First-principles data

| formula | method | remark | result |
|---|---|---|---|
| Ge(110) [Fd-3m] covered by BeTe(110) [F-43m] | DFT-HSE06 | this method missed its lab check | band offset CBM(BeTe) − CBM(Ge) 0.73 eV |
| F-43m BeTe(110) on Fd-3m Si(110) | r2SCAN+rVV10 with dielectric-dependent hybrid r2SCAN band edges | this method missed its lab check | band offset CBM(BeTe) − CBM(Si) 1.11 eV |